DFT results

Formula	Space group	System	Method	Remark	Result
hexagonal hafnium diboride	P6/mmm, No. 191	solute Ag atoms, element-rich limits at μi = μi(pure element) or where a vacancy formation energy reaches zero, other compounds neglected	optB86b-vdW on r²SCAN geometries	the same calculation in r2SCAN missed its lab check; may not be converged with the cell's size; this route is in doubt	equilibrium activation energy for diffusion by the Hf vacancy mechanism, relative to its most stable site (Hf-rich limit) 11.37 eV; equilibrium activation energy for diffusion by the Hf vacancy mechanism, relative to its most stable site (B-rich limit) 6.68 eV
cubic hafnium mononitride	Fm-3m, No. 225	solute Ga atoms, element-rich limits at μi = μi(pure element) or where a vacancy formation energy reaches zero, other compounds neglected	RPBE on r²SCAN geometries	the same calculation in r2SCAN missed its lab check	equilibrium activation energy for diffusion by the Hf vacancy mechanism, relative to its most stable site (Hf-rich limit) 3.79 eV; equilibrium activation energy for diffusion by the N vacancy mechanism, relative to its most stable site (Hf-rich limit) 3.05 eV; equilibrium activation energy for diffusion by the Hf vacancy mechanism, relative to its most stable site (N-rich limit) 2.85 eV; equilibrium activation energy for diffusion by the N vacancy mechanism, relative to its most stable site (N-rich limit) 5.18 eV